crystal  space group  case  functional  remark  result
MgC2  P42/mnm  (110) surface, 11.1 Å film  GGA-PBEsol  -  electron affinity 4.02 eV
γ-CaSO4  P6422  Ca-site Mg (MgCa), sublattice concentration 1/6  GGA-PBEsol  -  substitution energy 2.30 eV
ScNiAlO4  Imma  neutral missing Ni atom (VNi), supercell of 28 atoms  r²SCAN  not the ground state  mean outward shift of the defect site's first shell of neighbours 0.168 Å; largest shift of a host atom 0.215 Å
MgCd3Se4  P3m1  neutral missing Mg atom (VMg), supercell of 32 atoms  DD-RSH-CAM  doubtful  computed widest gap near the Fermi level 1.065 eV
Mg3Cd3Se4Te2  P1  neutral missing Te atom (VTe) (next to 2 Cd and 2 Mg), 24-site supercell, all Δμ = 0 relative to the elemental phases  HSE  doubtful: it includes the strain energy of another functional's geometry  defect formation energy 2.70 eV
ZrVPt6  P4/mmm  neutral Zr vacancy, 32-atom cell, from the pure elements  r2SCAN+D3(BJ)  -  defect formation energy 4.75 eV
PdP2S6  C2  isolated sheet, 2 monolayers  LDA  doubtful  mean electron mass 0.64 electron masses
Ba4NiO6  R-3c  neutral Li interstitial, 44-atom cell  r²SCAN  -  largest shift of a host atom 1.227 Å